Computed values

At the LAK on r²SCAN geometries level, an O atom (bonded to 2 In and 1 Zn at 1.87 to 2.21 Å) in amorphous InGaZnO4 (cooled at 270 K/ps) (defect-free, quenched sample 1) (remark: such values missed their lab check; a learned potential made the glass) shows a quadrupole coupling C_Q of ¹⁷O of 5.81 MHz.